Calculated properties

| compound | symmetry | system | theory | remark | formation energy [eV per atom] |
|---|---|---|---|---|---|
| Co-Cu compound CoCu | P-3m1, No. 164 | - | PBEsol | - | 0.06 |
| PbBr2 (lead dibromide) | P-3m1, No. 164 | isolated sheet, 1L | PBE | doubtful: it includes the strain energy of another functional's geometry | -1.03 |